{"formula": "Nb5WC3", "sg": "P3m1", "case": "vanadium on the W site, substitution level 1/4", "xc": "r2SCAN+rVV10", "density of states within about 0.4 eV of the Fermi level [states/eV per atom]": 0.397}
{"formula": "Au2Cu", "sg": "I4/mmm", "case": "Ga on the Au site, substitution level 1/18", "xc": "r2SCAN+SOC", "density of states within about 0.4 eV of the Fermi level [states/eV per atom]": 0.299}
{"formula": "V2CoGa", "sg": "P4/mmm", "xc": "r2SCAN+rVV10", "density of states within about 0.4 eV of the Fermi level [states/eV per atom]": 1.039}
{"formula": "Ag3Al5", "sg": "P2/m", "case": "neutral Ag-on-Al antisite (next to 3 Ag and 9 Al), 32-atom cell", "xc": "r2SCAN+SOC", "density of states within about 0.4 eV of the Fermi level [states/eV per atom]": 0.295}
{"formula": "monteponite (cadmium oxide)", "case": "Se on the Cd site, substitution level 1/16", "xc": "DFT-LDA", "density of states within about 0.4 eV of the Fermi level [states/eV per atom]": 0.070}
{"formula": "Ba2In7Al", "sg": "P-4m2", "case": "neutral In vacancy (site 3 of 5), 30 atoms/cell", "xc": "HSEsol", "density of states within about 0.4 eV of the Fermi level [states/eV per atom]": 0.300}
{"formula": "Rh2ZnSn4", "sg": "R-3m", "case": "Ag substituting for Zn, 1 in 4", "xc": "DFT-LDA", "density of states within about 0.4 eV of the Fermi level [states/eV per atom]": 0.434}
{"formula": "LuPt2Si2", "sg": "P4/nmm", "xc": "r2SCAN+SOC", "density of states within about 0.4 eV of the Fermi level [states/eV per atom]": 0.410}